| Compound | Case | Theory | Remark | Vbi at D = 0 (top electron barrier minus bottom) [V] |
|---|---|---|---|---|
| a shorted capacitor of polar (Pca21) Hf0.5Zr0.5O2 (001) between Mo(110) electrodes | 8 cation planes thick, ordered alloy, bcc Mo strained to fit the film, abrupt single-domain model, polarization counted from cubic fluorite, with Hf in place of all the outermost cations at its top interface | r2SCAN+rVV10 | not checked against measurements; such voltages were far off in lab checks, mostly with the wrong sign | -0.06 |